Simulation summary

WMo3P6Sb2 [Cm] was studied in r²SCAN, where its DOS within ~0.4 eV of EF equals 0.193 states/eV per atom, its arithmetic mean of the Voigt and Reuss shear moduli equals 111.0 GPa, its isotropic Young's modulus in the Voigt–Reuss–Hill (VRH) scheme equals 270.3 GPa, its Poisson's ratio (Hill) equals 0.217, its polycrystalline longitudinal sound velocity equals 6.364 km s⁻¹ and its transverse sound velocity vt of the polycrystalline aggregate equals 3.824 km s⁻¹.